ordered Nb$_{4}$CrSn$_{1.5}$Si$_{1.5}$ (space group Fmm2) by PBE => lattice constant a 5.123 Å, b 14.68 Å, unit-cell edge length c 14.71 Å
CrN (space group P6$_{3}$/mmc) by SevenNet-l3i5 (machine-learned potential) => formation energy per atom -0.58 eV atom⁻¹; vs expt.: CrN (γ, Fm-3m): formation enthalpy -29 kcal/mol
ordered CdS$_{0.5}$Se$_{0.5}$ (space group R$\bar{3}$m) by WC => formation energy per atom -0.51 eV atom⁻¹
GeSi13 (space group R3m), +1% biaxial strain in the (0001) plane by PBE => electron effective mass 0.28 m_0
NaSr2SiI (space group P4mm) by PET-MAD-S 1.6 (machine-learned potential) => atomic volume 42.1 Å³/atom
ordered In$_{0.5}$Sc$_{0.5}$N (space group P3m1) by PBEsol => electron effective mass 0.20 m_0
Sr$_{2}$HfSnO$_{6}$ (space group Fm$\bar{3}$m) by revPBE => electron effective mass 0.34 m_0
In2SeS, sheet, +4% uniaxial strain in its plane, at right angles to a shortest lattice vector by r2SCAN => E$_{vac}$ − E$_{VBM}$ 6.29 eV
hexagonal Pt$_{2}$Si, -3% (0001) biaxial strain by PBEsol => density of states N(E) averaged over approximately E$_{F}$ ± 0.2 eV 0.221 states/eV per atom, elastic strain energy 18.28 meV atom⁻¹, avg. in-plane stress (+ = tension) -7.182 GPa
wurtzite AlP, at 0.5 GPa by PBE+D3 => atomic volume 20.4 Å³/atom
TiSi$_{4}$C$_{5}$ (space group R3m), +1% (0001) biaxial strain by GFN1-xTB (tight binding) => hole effective mass (harmonic mean over directions) 1.302 m_0, elastic strain energy 3.090 meV atom⁻¹, avg. in-plane stress (+ = tension) 4.304 GPa
high-temperature tetragonal La$_{2}$CuO$_{4}$ by PBEsol => lattice constant a 3.771 Å, unit-cell edge length c 13.05 Å, ρ$_{calc}$ 7.257 g/cm³, ⟨d$_{NN}$⟩ 2.127 Å; vs expt.: a = 3.778, c = 13.093 Å (tetragonal K2NiF4 type); La2CuO4 (Cmce): density 7.03 g/cm³ (single crystal, annealed in N2)